crystal, symmetry, system, functional, result
CoNb2N3, P-62m, -, r²SCAN, K_0 278 GPa
molybdenum sesquioxide, Pbcn, -, r²SCAN, K_0 280 GPa
MnP-type RhSb, -, -, r²SCAN, magnetic moment 0.0 μB per atom
Fe3Co3Zn2, R-3m, -, r²SCAN, E_f -0.1 eV/atom
SrNi2O4, P-1, -, "a learned potential, on a structure that the potential relaxed and DFT didn't", "MLIP-relaxed volume (no DFT relaxation) 11.82 Å³/atom; E_f (MLIP energy and geometry, not DFT-relaxed) -1.693 eV/atom; energy relative to competing phases from a machine-learning potential, on a geometry optimized with the potential but not with DFT 51 meV atom⁻¹"
(312) CdIn2PbAs4 surface, I-42m, -, r2SCAN+rVV10, surface energy σ 0.7 J/m2
Pd7RhSe4S4, P-4, -, r²SCAN, magnetic moment 0.0 μB per atom
Fe3GaO4F4, Pmc2_1, -, r2SCAN+U, calculated bandgap 2.5 eV
Sc4As2S3, Cm, -, r2SCAN+rVV10, E_f -1.9 eV/atom
Ti4V4N7, I4/mmm, -, r²SCAN, E_f -1.6 eV/atom
SrTi3Au5, Pmma, -, r²SCAN, crystallographic density D_x 11.37 g/cc; energy relative to competing phases 57 meV atom⁻¹; E_coh per atom 4.19 eV/atom; total density of states (TDOS) at E_F 0.63 per eV per atom
Sr2Zn2TiN4, P2_1, -, r²SCAN, E_f -0.9 eV/atom
SrBi2NiSe5, P-1, -, r²SCAN, volume per atom 29 Å³/atom
Y2NiSiO6, P21/c, -, HSE06, E_f -3.0 eV/atom
YScHfSe5, P2/c, -, r2SCAN+rVV10, crystallographic density D_x 5.56 g/cc; energy relative to competing phases 12 meV atom⁻¹; E_coh per atom 5.46 eV/atom
Ni2Pd5Cu4Au, P4/mmm, -, PBEsol, shear modulus G 58 GPa; Young's modulus (Y) 158 GPa
AuGe2SiAs3, R3m, -, r2SCAN+rVV10, crystallographic density D_x 6.30 g/cc; E_coh per atom 3.63 eV/atom; total density of states (TDOS) at E_F 0.222 per eV per atom
Fe6CoPt, Pm-3, -, r²SCAN, volume per atom 12 Å³/atom
indium(I) sulfide, P6_3/mmc, -, r2SCAN+rVV10, volume per atom 25 Å³/atom
Ga(CO3)F, P2_1/c, -, r2SCAN+rVV10, volume per atom 10 Å³/atom
CaCrSb, P4/nmm, "gap: HSE06, wavelength: 589, thickness: 500", "r2SCAN+rVV10 with independent particles and HSE06's gap, at long wavelengths", static refractive index in the independent-particle approximation 3.57; Δn(ω→0) in the IPA 0.114
CsRbAg2(NO3)2F2, P-6m2, -, r²SCAN, calculated bandgap 2.0 eV
Zr2PtSb4, P2_1/m, -, r2SCAN+rVV10, crystallographic density D_x 8.99 g/cc; energy relative to competing phases 86 meV atom⁻¹; E_coh per atom 4.85 eV/atom; total density of states (TDOS) at E_F 0.31 per eV per atom
Sc2Te2S, P-1, -, r2SCAN+rVV10, magnetic moment 0.0 μB per atom
In7Ge3, C2/m, -, r²SCAN, volume per atom 26 Å³/atom
Zn7Fe2O10, R3m, -, r2SCANh, magnetic moment 0.0 μB per atom
Cu3PdSbSe5, Pma2, -, r2SCAN+rVV10, E_f -0.3 eV/atom
ZrMoSi, Pnma, -, r²SCAN, magnetic moment 0.0 μB per atom
(301) Ta12W12Os5Au3 surface, Im-3, -, r²SCAN, surface energy σ 3.1 J/m2
Ag5Au3Si2, Pmma, -, r²SCAN, E_f 0.0 eV/atom
NaTaWN4, P-1, -, r²SCAN, calculated bandgap 1.5 eV
Ba2CuZrN3, Pmma, -, r²SCAN, crystallographic density D_x 5.53 g/cc; energy relative to competing phases 75 meV atom⁻¹; E_coh per atom 5.02 eV/atom